Formula, Symmetry, Theory, Calculated band gap [eV]
MgLaNi2Sb2, P-3m1, PBEsol+SOC, 0.00